{"formula": "4H-silicon carbide", "case": "magnesium substitutional on silicon paired with a phosphorus substitutional on carbon, 4H polytype, charge -1, C3v symmetry, local vibrational mode: the 4th highest of 5, mostly of atoms other than the defect's Mg, 2-fold degenerate, in a phonon gap", "xc": "r2SCAN", "share of the mode's kinetic energy (on a C 2.57 Å from the defect's Mg)": 0.47, "share of the mode's kinetic energy (on a C 2.04 Å from the defect's Mg, the highest in share of 3 such)": 0.07, "share of the mode's kinetic energy (on a C 2.04 Å from the defect's Mg, the 2nd highest in share of 3 such)": 0.07, "share of the mode's kinetic energy (on a C 2.04 Å from the defect's Mg, the 3rd highest in share of 3 such)": 0.05, "share of the mode's kinetic energy (on a nearby Si, the higher in share of 2 such)": 0.04, "share of the mode's kinetic energy (on the defect's Mg)": 0.04}
{"formula": "metathesis reaction SnH3(CH3) + BH3 → SnH4 + BH2CH3 in the gas phase", "xc": "transition-state theory with Eckart tunneling on ωB97M-V//ωB97X-D3(BJ)", "remark": "not checked against measurements", "log10 of the rate constant in cm³ molecule⁻¹ s⁻¹ (100 °C, high-pressure limit)": -18.8, "log10 of the rate constant in cm³ molecule⁻¹ s⁻¹ (200 °C, high-pressure limit)": -17.6, "log10 of the rate constant in cm³ molecule⁻¹ s⁻¹ (300 °C, high-pressure limit)": -16.8, "log10 of the rate constant in cm³ molecule⁻¹ s⁻¹ (400 °C, high-pressure limit)": -16.2}
{"formula": "P diffusion along the Σ9 (221)[1-10] symmetric tilt grain boundary in fcc Rh", "xc": "r2SCAN", "remark": "this method missed its lab check", "segregation energy from its most stable site in bulk Rh (negative if bound) [eV]": -1.75}
{"formula": "cubic-derived (Fm-3m) HfO2 (100) film with 6 layers of metal ions and vacuum on both sides", "case": "with 2 H2O taken up on each face per 25 Å² cell", "xc": "r2SCAN+rVV10", "remark": "not checked against measurements; the film left that phase as it relaxed, and what it became depends on the search", "excess stress per face along the cell's 5.04 Å edge (positive if tensile) [N/m]": -0.62, "excess stress per face perpendicular to the cell's 5.04 Å edge (positive if tensile) [N/m]": -2.16, "magnitude of the shear excess stress per face along the cell's 5.04 Å edge [N/m]": 1.28}
{"formula": "elementary step SiHCl3* → SiHCl2* + Cl* on the Si termination of tetragonal MoSi2(112) at 14.5 nm⁻² F precoverage", "case": "1.24 nm² cell", "xc": "harmonic transition-state theory on optB88-vdW//rev-vdW-DF2", "remark": "the same calculation in rev-vdW-DF2 missed its lab check on clean surfaces' barriers; the surface itself rearranges; the layer rearranges into a higher form than its reference, and a lower one may exist; an adsorbed state may be short-lived; the layer has a lower arrangement that the search missed; may include a further rebuilding of the surface", "log10 of the backward rate constant in s⁻¹ (300 °C, per site at unit coverages)": -8.7}
{"formula": "a-InZnO (In:Zn = 1:3)", "case": "O atom (bonded to 4 Zn; 3.95 Å from the defect) at interstitial H (charge -1; as H on metal; nearest metals Zn at 1.6 Å, Zn at 1.7 Å, Zn at 2.0 Å, Zn at 2.6 Å and Zn at 3.4 Å)", "xc": "LAK on r2SCAN geometries", "remark": "such values missed their lab check; a learned potential made the glass; usually not the lowest form at this charge", "quadrupole coupling C_Q of ¹⁷O [MHz]": -1.72}
{"formula": "a-GaZnO (Ga:Zn = 1:1)", "case": "O atom (bonded to 1 Ga and 2 Zn; 3.83 Å from the defect) at an O vacancy (charge 0; the missing O was bonded to 1 Ga and 2 Zn; nearest metals Ga at 1.4 Å, Zn at 1.5 Å, Zn at 1.8 Å, Ga at 3.3 Å and Ga at 3.4 Å)", "xc": "HSE06 on r2SCAN geometries", "remark": "such values missed their lab check; a learned potential made the glass", "quadrupole coupling C_Q of ¹⁷O [MHz]": 4.36}
{"formula": "unmodified silver (111)", "case": "ordered monolayer of the carboxylic acid C8H8O2 (R-COOH → RCOO* + ½ H2, R = benzyl), 3.47 molecules per nm², 1 per cell", "xc": "rev-vdW-DF2", "remark": "this kind of calculation missed its lab check", "monolayer thickness (from the uncoated surface's top atom to the molecules', not counting H) [Å]": 6.5}
{"formula": "bare Mo(110)", "case": "band of the antisymmetric Si-C stretch of CH3 bonded to Mo and Si (one mode per cell) at the reacting site before the step F* + SiMe3* → SiMe3F (earlier: SiMe3F dissociates at its bond to F), 1.1 nm² cell", "xc": "r2SCAN+rVV10", "remark": "not checked against measurements", "infrared intensity (per cell, field normal to the surface) [km/mol]": 0.0}
{"formula": "Pca2₁ ZrO2 with 6.25% Lu on cation sites, compensated by vacancies on 1.56% of O sites", "case": "(001) film at +2% biaxial strain, one quasi-random Zr30Lu2O63 cell, uniform polarization reversal through the tetragonal structure", "xc": "PBEsol", "remark": "not checked against measurements; the tetragonal structure is no minimum here, so the path may pass by others", "energy of the reversed state relative to the start, with the dopants left in place [meV per formula unit]": 7.3, "spontaneous polarization (half the charge switched along c) [μC/cm²]": 42.8}
{"formula": "theta-aluminium oxide", "case": "magnesium substitutional on aluminum paired with a silicon substitutional on aluminum, charge +1, spin 1/2, on the Al site with 4 O at a mean 1.77 Å and the Al site with 6 O at a mean 1.93 Å, about C1 symmetry, nucleus: Al with 4 O at 1.73 to 1.83 Å, 1.83 Å from the atom with the most spin", "xc": "PBEsol on HSE06 geometries", "remark": "HSE06, which gave the structure, may spread the hole too far; the isotropic part lacks core polarization", "isotropic ²⁷Al hyperfine coupling a [MHz]": -14.9, "axial ²⁷Al hyperfine coupling b (A∥ = a + 2b) [MHz]": 0.56}
{"formula": "amorphous-phase InGaZnO4", "case": "O atom (neighbours Zn at 1.93 Å (which has 5 O), In at 2.09 Å (5 O), In at 2.12 Å (4 O), Zn at 2.36 Å (4 O); 4.39 Å from the defect) at an O vacancy holding one H (charge 0; as H on metal; the missing O was bonded to 3 In; nearest metals In at 2.0 Å, In at 2.2 Å, In at 2.3 Å, Zn at 3.1 Å and In at 3.1 Å)", "xc": "HSE06 on r2SCAN geometries", "remark": "a learned potential made the glass; the structure isn't a minimum in HSE06; it may ionize in a larger cell; this form is never the stable one in HSE06", "net s spin on the atom (in its PAW sphere) [electrons]": 0.007, "net p spin on the atom (in its PAW sphere) [electrons]": 0.052}
{"formula": "wurtzite-type GaN with lithium substituted on 12.5% and tantalum on 12.5% of the cation sites", "case": "stress-free, one quasi-random Ga36Li6Ta6N48 cell, uniform polarization reversal through the layered hexagonal structure", "xc": "r2SCAN+rVV10", "volume per cation site (at the transition state) [Å³]": 22.66, "c/a ratio (at the transition state)": 1.392, "theoretical band gap (at the transition state) [eV]": 0.9}
{"formula": "the reaction Ti(CH3)Cl3* + H* → TiCl3* + CH4* on Si/Ti-terminated C54-TiSi2(131) (axes a < b < c)", "xc": "RPBE//rev-vdW-DF2", "activation barrier from the separately adsorbed reactants [eV]": 0.64}
{"formula": "amorphous multicomponent oxide with In, Ga and Zn cations in a mole ratio of 5:1:3", "case": "O atom (bonded to 3 In; 2.96 Å from the defect) at interstitial H (charge -1; as H on metal; nearest metals In at 1.8 Å, In at 1.9 Å, Zn at 2.8 Å, Ga at 2.9 Å and Zn at 3.2 Å)", "xc": "HSE06 on r2SCAN geometries", "remark": "such values missed their lab check; a learned potential made the glass; usually not the lowest form at this charge; the sign means little, as η is near 1", "quadrupole coupling C_Q of ¹⁷O [MHz]": 5.34}
{"formula": "cassiterite (stannic oxide)", "case": "copper substitutional on tin, net spin 2 μB at charge -1 and 1 μB at charge -2", "xc": "r2SCAN", "remark": "one charge would lose its carrier to a band; such values missed their lab check", "relaxation energy (charge -1, from the geometry of charge -2) [eV]": 0.72, "Huang Rhys factor (charge -1, from the geometry of charge -2)": 13, "effective phonon energy (charge -1, along the -1/-2 configuration coordinate) [meV]": 47, "effective phonon energy (charge -2, along the -1/-2 configuration coordinate) [meV]": 45, "emission width at 0 K (hole capture at charge -2) [eV]": 0.47}
{"formula": "α-cristobalite SiO2(101) surface with 4.9 single silanol groups per nm²", "case": "band of the O-H stretch of weakly hydrogen-bonded OH bonded to Si (the higher in wavenumber of 2 such; one mode per cell) at the reacting site after the step O-SiMe3* + MoO2Cl2 → O-MoO2Cl* + SiMe3Cl (earlier: SiMe3(NMe2) binds at O-H and loses NMe2 as HNMe2), 1.6 nm² cell", "xc": "r2SCAN+rVV10", "remark": "not checked against measurements; the product may have lower forms", "infrared intensity (per cell, field normal to the surface) [km/mol]": 1.9}
{"formula": "CH3C-covered Al/Ru-terminated RuAl(110)", "case": "1.01 nm² cell", "xc": "RPBE//rev-vdW-DF2", "remark": "not checked against measurements; a forced packing, past saturation; lies above a mixture of thinner and denser layers in rev-vdW-DF2", "mean formation energy per adsorbate (10.9 per nm², against CH4(g) and H2(g)) [eV]": 3.14}
{"formula": "single Co adatom on the Al(111) surface alloy with 25 at.% Ti in the outermost layer", "xc": "r2SCAN+rVV10", "remark": "this method missed its lab check on metal adatoms; functionals disagree on its spin; the added element's arrangement is assumed; one such structure, met by chance", "adsorption energy from the free atom, once it has entered or rearranged the surface [eV]": -4.434}
{"formula": "SiF2-O Si-O bond of the ring SiF2O(SiH2O) (a strained SiO2 cluster model) cleaved by HF with H3O⁺ in water", "case": "3 further explicit waters, etchant at 1 mol/L, its parts already together, associative path", "xc": "r2SCAN-D4/SMD//B3LYP-D4", "remark": "this method missed its lab check; the change with temperature is unreliable; rough, as its top isn't a saddle", "log10 of the Eyring rate per bond in s⁻¹ (80 °C, 1 mol/L of preassociated etchant)": 6.8}
{"formula": "wurtzite Zn0.67Mg0.33O with Al on 4.17% of the cation sites and compensating vacancies on 2.08% of the cation sites", "case": "stress-free, one quasi-random Zn29Mg16Al2O48 cell, uniform polarization reversal through the layered hexagonal structure", "xc": "r2SCAN", "spontaneous polarization (half the charge switched along c) [μC/cm²]": 81.8}
{"formula": "a-GaZnO (Ga:Zn = 2:1)", "case": "O atom (neighbours Ga at 1.84 Å (which has 4 O), Ga at 1.85 Å (5 O), Zn at 2.09 Å (4 O)), defect-free, quenched sample 4", "xc": "LAK ΔSCF on r2SCAN geometries", "remark": "not checked against measurements; a learned potential made the glass", "core-level O 1s binding-energy shift (relative to its element's mean in the defect-free film) [eV]": -0.23}
{"formula": "Ce-doped InGaZnO4 (R3m, 11.1% of Zn sites substituted, 1.4×10²¹ cm⁻³)", "case": "crystal with Ga and Zn in separate layers, periodic array of neutral dopants, at the undoped r2SCAN lattice", "xc": "r2SCAN", "remark": "not checked against measurements", "mean linear lattice strain if the cell were freed [%]": 0.841, "lattice strain along c if the cell were freed [%]": 1.580, "lattice strain perpendicular to c if the cell were freed [%]": 0.471, "linear lattice strain per dopant density [Å³]": 6.17, "theoretical change in the band gap from the dopants' lattice strain alone [eV]": -0.116}
{"formula": "ScAl", "sg": "Pm-3m", "case": "dissolved Ni, rich limits set by the pure elements or spontaneous vacancies, ignoring other compounds", "xc": "optB86b-vdW on r2SCAN geometries", "remark": "the same calculation in r2SCAN missed its lab check; may not be converged with the cell's size; this route is in doubt", "equilibrium activation energy of diffusion by Sc vacancies, from its most stable site (Sc-rich) [eV]": 3.81, "equilibrium activation energy of diffusion by Sc vacancies, from its most stable site (Al-rich) [eV]": 1.81}
{"formula": "zinc-blende GaAs", "sg": "F-43m", "case": "Ir on Ga's site, net spin 2 μB at charge 0 and 3 μB at charge -1", "xc": "DD-r2SCAN + one-dimensional multiphonon theory with HSE06 coupling", "remark": "the spin is unsure; the carrier changes its orbital on the way; other routes probably dominate; such values missed their lab check badly, and real capture can be far faster", "direct multiphonon capture cross-section at 300 K (electron capture at charge 0) [cm²]": 3.6e-19}
{"formula": "hydrogenated amorphous silicon carbonitride (SiCN:H) with 21% H (modelled as Si46N32C26H28)", "case": "reaction Si-C + H2 → Si-H + H-C of one molecule with one Si-C bond, at one 1.91 Å bond picked as typical, with the attacked Si bonded to 2 N and 2 C, and the leaving C to 1 H and 3 Si at angles of 97°, 112° and 127° to the bond", "xc": "r2SCAN+rVV10", "remark": "this method missed its lab check on reaction energies; the glass is a bond-switching model; this glass's gap and easiest reactions may be those of defects", "free energy of reaction (each gas at 1 bar, 25 °C) [eV]": 2.32, "free energy of reaction (each gas at 1 bar, 400 °C) [eV]": 2.83, "free energy of reaction (each gas at 1 bar, 900 °C) [eV]": 3.53}
{"formula": "Ge dangling bond backed by two Si and one Ge near the interface of SiO2 on relaxed Si0.5Ge0.5(001)", "case": "0.5 Å into the Si0.5Ge0.5 from interface 2, total charge 0, reaction: Ge• + H2 → Ge-H + H", "xc": "LC-ωPBE", "remark": "one path at one site in one model; the same calculation in HSE06 missed its lab check", "reaction energy from separated reactants to separated products [eV]": 1.09}
{"formula": "Sn–O bond cleavage in Sn(OH)-OSnOH (a cluster model of SnO) by HF together with H3O⁺ in aqueous solution", "case": "3 further explicit waters, etchant at 1 mol/L, its parts already together, a path on which the metal first binds the new group", "xc": "B3LYP-D4/C-PCM", "remark": "this method missed its lab check; rough, as its top isn't a saddle; the metal has fewer neighbors than in many solids, so may react far more easily than its film; the metal may hold too few waters; ωB97M-V's barriers on metals are below measured ones; forms with a further bridge, which can be much lower, were left out", "Gibbs energy rise at 25 °C (between the two points that set ωB97M-V's barrier) [kJ/mol]": 45.0}
{"formula": "ruthenium-doped 2H-MoTe2 (P63/mmc) at a doping level of 5.4×10²⁰ atoms/cm³ (4.17% Mo-site substitution)", "case": "bulk layered crystal, periodic array of neutral dopants, at the undoped r2SCAN+rVV10 lattice, site symmetry mm2, no spin-orbit coupling", "xc": "LAK on r2SCAN+rVV10 geometries", "remark": "not checked against measurements; another form is close in energy, and other methods may prefer it; other states lie between the host-like edges", "theoretical gap between the doped cell's filled and empty bands (at the sampled k-points) [eV]": 0.465}
{"formula": "interstitially incorporated H close to where an amorphous Al2O3 film meets a single layer of WSe2", "case": "0.4 Å into the monolayer WSe2 from interface 2, bonded to 1 O at charge +1, bonded to 2 Al at charge -1", "xc": "r2SCAN+rVV10", "remark": "one site in one model; its depth differs with its charge; the same calculation in HSE06 missed its lab check", "transition level above valence band of monolayer WSe2 (+1/-1) [eV]": 1.01}
{"formula": "cubic niobium metal", "sg": "Im-3m, no. 229", "case": "vacancy-trapped fluorine, vacancies in equilibrium, under 1 bar each of HF and H2, if no compound forms", "xc": "r2SCAN", "remark": "not checked against measurements", "log10 of the solubility in F atoms per host atom (100 °C)": -25.7, "log10 of the solubility in F atoms per host atom (400 °C)": -15.8, "log10 of the solubility in F atoms per host atom (800 °C)": -11.1}
{"formula": "HfSiO4", "sg": "I41/amd", "case": "B on Si's site next to P on Si's site, charge +1, spin 1/2, about Cs symmetry, nucleus: Hf with 8 O at 2.09 to 2.36 Å, 2.36 Å from the atom with the most spin", "xc": "r2SCAN on HSE06 geometries", "remark": "the isotropic part lacks core polarization", "isotropic ¹⁷⁷Hf hyperfine coupling a [MHz]": -10.4, "axial ¹⁷⁷Hf hyperfine coupling b (A∥ = a + 2b) [MHz]": -0.51}